crystal; space group; system; theory; result
TiRhCoZn; F-43m; (110) surface, 8.3 Å film; OFR2; D(E) averaged from about 0.2 eV below to about 0.2 eV above E_F 0.617 states/eV per atom
La3In2Ge; -; (10-10) film, about 9 Å thick (on the ordered crystal's own axes); r2SCAN; D(E) averaged from about 0.2 eV below to about 0.2 eV above E_F 0.927 states/eV per atom
CuMoTiHf; P4mm, no. 99; -; LDA; "D(E) averaged from about 0.2 eV below to about 0.2 eV above E_F 0.918 states/eV per atom; Fermi-surface average of v_F 3.448 10⁵ m/s"
Sn₃Yb; -; (111)-cut slab, about 11 Å thick, with lead in place of the outermost tin; r2SCAN; D(E) averaged from about 0.2 eV below to about 0.2 eV above E_F 0.440 states/eV per atom
SrAu3Si2; C2/m; (100) surface, 7.3 Å film; PBEsol; D(E) averaged from about 0.2 eV below to about 0.2 eV above E_F 0.369 states/eV per atom
AgSbSe₃; C2/m, no. 12; (100) facet, thickness t = 20.4 Å; r2SCAN; D(E) averaged from about 0.2 eV below to about 0.2 eV above E_F 0.516 states/eV per atom
PtTi₆Ge₂; P-62m, no. 189; (10-10) facet, thickness t = 12.4 Å; HSE06; D(E) averaged from about 0.2 eV below to about 0.2 eV above E_F 0.827 states/eV per atom
Al₅PdY₃; P-62m, no. 189; (10-10) facet, thickness t = 6.0 Å; r²SCAN+SOC; D(E) averaged from about 0.2 eV below to about 0.2 eV above E_F 0.976 states/eV per atom